α-cristobalite SiO2(101) with 4.9 single silanols per nm², Sn atom (bonded to 2 Cl, and to O of the surface) of intact adsorbed SnCl2, coverage 0.61 per nm² by PBEsol ΔSCF on r²SCAN+rVV10 geometries (remark: its lab check passed, but had no case like this; its calibration, in a metal, may not carry over) => Sn 3d5/2 core-level binding energy (CLBE, from the surface's pre-adsorption vacuum level, aligned to one measured peak) 492.99 eV